Q: What does r2SCAN meta-GGA give for Al3P2As (space group Imm2, orthorhombic) ((001) plane strained biaxially by +1.6%)?
A: The elastic strain energy is 4.377 meV/atom and the avg. in-plane stress (+ = tension) is 2.032 GPa.

Q: What does Stillinger-Weber (force field) give for ordered ZnS0.6Se0.2Te0.2 (space group R3m, rhombohedral) ((10-10) plane strained biaxially by +3%) (remark: without LO-TO splitting)?
A: The highest-frequency Γ mode without LO–TO splitting is 432 1/cm.